## Cl at the Σ9 (221)[1-10] symmetric tilt grain boundary in fcc Rh, one solute atom per 0.87 nm²
r2SCAN results
remark: not checked against measurements; the host has moments that may be an artifact
solute segregation energy at the fracture surface, lowest-energy site of both surfaces, relative to a substitutional site in bulk Rh (negative means attraction to the surface): -5.14 eV